Calculated properties

With r2SCAN meta-GGA, we obtain for Nb3VAu4Al4 (C2/m) an average distance between Nb and its 14 nearest neighbours of 2.944 Å and an average distance between V and its 14 nearest neighbours of 2.920 Å.